Calculated properties

Task: estimate the HSE06 result for Hg3Zn2S5 (space group Cm).
Answer: enthalpy of formation -0.49 eV atom⁻¹

Task: estimate the r²SCAN result for Co4PdPt2Mn2 (space group C2/m) (remark: doubtful: it includes the strain energy of another functional's geometry).
Answer: enthalpy of formation -0.14 eV atom⁻¹